{"formula": "AuAl₂", "sg": "No. 225", "case": "niobium substituting for gold, Δμi ≤ 0 and vacancy E_f ≥ 0 as the only bounds on the rich limits, no limits from other compounds", "xc": "PBEsol on r2SCAN geometries", "remark": "not checked against measurements", "solution energy of Nb under Au-rich conditions, relative to bulk Nb [eV]": 3.94, "solution energy of Nb under Al-rich conditions, relative to bulk Nb [eV]": 2.58}
{"formula": "MoSi₂", "sg": "No. 139", "case": "potassium substituting for silicon, Δμi ≤ 0 and vacancy E_f ≥ 0 as the only bounds on the rich limits, no limits from other compounds", "xc": "optB86b-vdW on r2SCAN geometries", "remark": "not checked against measurements; may not be converged with the cell's size", "solution energy of K under Mo-rich conditions, relative to bulk K [eV]": 5.37, "solution energy of K under Si-rich conditions, relative to bulk K [eV]": 6.06}
{"formula": "Ga_i in amorphous HfO₂", "case": "charge state q = +3, electron chemical potential at midgap, average over the cells' most stable sites", "xc": "PBEsol on r2SCAN geometries", "remark": "not checked against measurements; a learned potential made the glass", "solution energy relative to bulk Ga [eV]": -0.38, "E_sol (ref. free Ga atom) [eV]": -3.45}
{"formula": "WSi₂", "sg": "No. 139", "case": "potassium substituting for tungsten, Δμi ≤ 0 and vacancy E_f ≥ 0 as the only bounds on the rich limits, no limits from other compounds", "xc": "RPBE on r2SCAN geometries", "remark": "not checked against measurements; may not be converged with the cell's size", "solution energy of K under W-rich conditions, relative to bulk K [eV]": 7.89, "solution energy of K under Si-rich conditions, relative to bulk K [eV]": 6.98}
{"formula": "an extra Pd atom in hydrogenated amorphous silicon nitride (SiN:H) with 20% H", "case": "charge +1, Fermi level at mid-gap, mean over cells' lowest sites", "xc": "r2SCAN+rVV10 on r2SCAN geometries", "remark": "not checked against measurements; the glass is a bond-switching model", "solution energy relative to bulk Pd [eV]": 2.08, "E_sol (ref. free Pd atom) [eV]": -2.36}
{"formula": "CoTi", "sg": "Pm-3m", "case": "interstitial C, most stable site, C next to 2 Co and 4 Ti, C taken from CH4 with release of H2", "xc": "r²SCAN", "remark": "not checked against measurements; run without spin, though r2SCAN and PBEsol would make the crystal ferromagnetic", "E_sol (no ZPE) [eV]": 0.13, "ZPE-corrected solution energy [eV]": -0.42}
{"formula": "W₂C", "sg": "No. 162", "case": "tin substituting for tungsten", "xc": "PBEsol on r2SCAN geometries", "remark": "not checked against measurements", "solution energy of Sn relative to bulk Sn and bulk W [eV]": 3.37}
{"formula": "CoSi₂", "sg": "No. 225", "case": "antimony substituting for silicon, Δμi ≤ 0 and vacancy E_f ≥ 0 as the only bounds on the rich limits, no limits from other compounds", "xc": "optB86b-vdW on r2SCAN geometries", "remark": "not checked against measurements", "solution energy of Sb under Co-rich conditions, relative to bulk Sb [eV]": 1.01, "solution energy of Sb under Si-rich conditions, relative to bulk Sb [eV]": 1.68}
{"formula": "Nb₄N₃", "sg": "No. 139", "case": "platinum substituting for niobium, most stable of the symmetry-inequivalent sites, chemical-potential limits from the pure elements or the onset of spontaneous vacancies, other compounds neglected", "xc": "RPBE on r2SCAN geometries", "remark": "not checked against measurements", "solution energy of Pt under Nb-rich conditions, relative to bulk Pt [eV]": 2.63, "solution energy of Pt under N-rich conditions, relative to bulk Pt [eV]": 1.26}
{"formula": "La₂Si₂O₇ (amorphous)", "case": "one Ar atom, most stable location in one simulation box, center-to-nearest-atom distance in undisturbed glass: 2.89 Å, shortest contact: Ar···O 2.99 Å", "xc": "r2SCAN on r2SCAN+rVV10 geometries", "remark": "not checked against measurements; a learned potential made the glass", "E_sol (vs. free gas, < 0 if bound) [eV]": 0.14}
{"formula": "MoC", "sg": "No. 187", "case": "sodium substituting for molybdenum, Δμi ≤ 0 and vacancy E_f ≥ 0 as the only bounds on the rich limits, no limits from other compounds", "xc": "r²SCAN", "remark": "not checked against measurements", "solution energy of Na under Mo-rich conditions, relative to bulk Na [eV]": 5.75, "solution energy of Na under C-rich conditions, relative to bulk Na [eV]": 5.32}
{"formula": "Ir_i in amorphous Zr₂Al₂O₇", "case": "charge state q = -1, electron chemical potential at midgap, average over the cells' most stable sites", "xc": "r2SCAN+rVV10 on r2SCAN geometries", "remark": "not checked against measurements; a learned potential made the glass", "solution energy relative to bulk Ir [eV]": 4.37, "E_sol (ref. free Ir atom) [eV]": -3.21}